ωB97M-V/C-PCM//B3LYP-D4 predicts that the wet-etch step in which aqueous OH⁻ breaks the Ge-Si bond of the SiGe cluster model GeH₂(SiH₃)-SiH₃ (no extra explicit H2O, [etchant] = 1 M, direct route, no adduct) (remark: this method missed its lab check; no saddle was found, so a constrained structure stands in for it; with so few waters the separated reactants lie too high, so the etchant seems too reactive) has a Gibbs free energy change from the isolated reactants to the first transition state, where the germanium–oxygen bond forms and the germanium–silicon bond breaks, at 25 °C of 36.8 kJ mol⁻¹.
DLPNO-CCSD(T)/CBS//B3LYP-D4 plus ωB97M-V/SMD solvation gives hydrated HF₂⁻ cleaving the Si-Si bond of SiF₃-SiH₂CH₃, a cluster model of C-doped Si (explicit solvation by 3 further H2O, 1 mol dm⁻³ etchant, by an associative mechanism) (remark: this method missed its lab check) a ΔG of TS1 for Si-F bond formation at 25 °C with respect to the separate reactants of 16.6 kJ mol⁻¹, a ΔG(INT1, adduct) at 25 °C relative to separated reactants of -6.6 kJ mol⁻¹, a Gibbs free energy ΔG at 25 °C of the second transition state, in which the Si–F bond forms and hydrogen is transferred, referenced to infinitely separated reactants of 28.7 kJ mol⁻¹, a Gibbs free energy of the second intermediate (adduct) relative to the separated reactants at 25 °C of 22.5 kJ mol⁻¹, a Gibbs energy of the third transition state relative to the separated reactants (Si-Si breaks and 2 H transfers, 25 °C) of 87.5 kJ/mol and a Gibbs free energy of the product complex relative to the separated reactants at 25 °C of -149.8 kJ mol⁻¹.
r2SCAN-D4/SMD//B3LYP-D4 predicts that the aqueous cleavage of the Ge-Ge bond of GeH2-Ge on an edge of a ten-atom cage cut from germanium and capped with H, as on a (100) face (a cluster model of germanium) by water (in neat water with 3 additional explicit waters, direct route without adduct formation) (remark: this method missed its lab check; no saddle was found, so a constrained structure stands in for it) has a free energy of the first transition state (Ge–O bond formation, Ge–Ge bond breaking and hydrogen transfer) with respect to the isolated reactants at 25 °C of 159.3 kJ mol⁻¹.
DLPNO-CCSD(T)/CBS//B3LYP-D4 plus ωB97M-V/SMD solvation gives the aqueous hydrolysis of the Si-O bond of the silicon cluster model SiH(SiH₃)₂-OH (microsolvated by 3 additional waters, in pure water, associative channel) (remark: this method missed its lab check; in ωB97M-V/SMD it lies below a neighboring minimum, so is no barrier from that side) a free energy of activation from the separated reactants to the first transition state at 25 °C (Si–O bond formation with 2 hydrogen transfers) of 103.2 kJ mol⁻¹ and a Gibbs free energy change from the isolated reactants to the second transition state (hydrogen transfer) at 25 °C of 101.0 kJ mol⁻¹.
ωB97M-V/C-PCM//B3LYP-D4 gives HF/H₃O⁺ etching of the Si–O bond of SiF₂–O in the cyclic cluster SiF₂O(SiH₂O) modelling strained SiO₂, in aqueous solution (3 additional explicit water molecules, 1 M preassociated etchant, associative pathway) (remark: this method missed its lab check; in ωB97M-V/SMD it lies below a neighboring minimum, so is no barrier from that side) a free energy of TS1 (Si–F formation with H transfer) relative to the isolated reactants at 25 °C of 38.8 kJ mol⁻¹ and a G(TS2) − G(separated reactants) for Si–O bond breaking with H transfer at 25 °C of -30.0 kJ mol⁻¹.
r2SCAN-D4/SMD//B3LYP-D4 gives the splitting of the Si–O linkage of SiF₃-OSi(NH₂)₃ (a molecular model of silicon oxynitride) by a molecule of H₃PO₄ in aqueous media (explicit solvation by 3 further H2O, 1 mol dm⁻³ etchant, by an associative mechanism) (remark: this method missed its lab check; no saddle was found, so a constrained structure stands in for it) a ΔG of TS1 for Si-O bond formation at 25 °C with respect to the separate reactants of -6.3 kJ mol⁻¹.
PBE0-D3(BJ)/SMD//B3LYP-D4 predicts that the Br₂-induced oxidation in water of the Cd–S linkage in a Cd(OH)(H₂O)₂–SH cluster representing CdS (microsolvated by 3 additional H2O, c(etchant) = 1 mol/L, oxidation in multiple steps) (remark: this method missed its lab check; no saddle was found, so a constrained structure stands in for it; includes the metal's uptake of water; the metal may hold too few waters) has a ΔG of TS1 for S-Br bond formation at 25 °C with respect to the separate reactants of 5.4 kJ mol⁻¹.
LC-ωPBE-D3(BJ)/SMD//B3LYP-D4 gives the aqueous hydrolysis of the Si-O bond of the silicon cluster model SiH₂(SiH₃)-OH (microsolvated by 3 additional waters, in pure water, associative channel) (remark: this method missed its lab check; in ωB97M-V/SMD it lies below a neighboring minimum, so is no barrier from that side) a free energy of activation from the separated reactants to the first transition state at 25 °C (Si–O bond formation with 2 hydrogen transfers) of 90.4 kJ mol⁻¹ and a G_rel of the second TS (Si–O bond rupture with 2 H transfers, 25 °C, isolated reactants = 0) of 88.5 kJ mol⁻¹.